First-principles data

With rev-vdW-DF2, we obtain for the reaction Ru(acac)2(CO)2* → Ru(acac)(CO)2* + acac* on Al-terminated RuAl(100) precovered with 4.3 C2H5 per nm² (1.61 nm² cell, acac: acetylacetonate) (remark: this method missed its lab check on clean surfaces' barriers; only an estimate, as no saddle converged) a transition-state energy relative to the adsorbed reactant of 0.62 eV.
With HSE06 ΔSCF on r2SCAN+rVV10 geometries, we obtain for a surface Ge atom (bonded to 2 Ge, and to 2 O of the adsorbate; 1.6 Å below the adsorbate-free surface's top heavy atom) beside reacted RuO4 (turned into HO4Ru (with H from the slab, on Ge)) on Ge(100)-(2×1), with one OH and one H on each dimer, and every OH on the same side of the row (coverage 0.78 per nm²) (remark: its lab check passed, but had no case like this; a 3p hole stands in for the 3d one; other products may be lower) a binding energy E$_{b}$ of the germanium 3d5/2 level with respect to the vacuum level of the surface without adsorbates (calibrated to one measured line) of 34.89 eV and a binding energy offset of the germanium 3d5/2 photoemission peak from the substrate's own peak of 0.94 eV.